Calculated properties

Al₈SbAs₇ in F4̄3m, cubic
functional: G₀W₀@r²SCAN
one-shot GW band gap: 1.99 eV

Ga₂O₃ in Cc, monoclinic
functional: G₀W₀@r²SCAN
one-shot GW band gap: 4.82 eV
lab value: Ga2O3 (C2/m): band gap 4.9 eV (bulk)

Zn₂AlO₂N in Cmc2₁, orthorhombic
functional: G₀W₀@r²SCAN
one-shot GW band gap: 3.91 eV

HgBeS₂ in I4̄2d, tetragonal
functional: G₀W₀@r²SCAN
one-shot GW band gap: 2.82 eV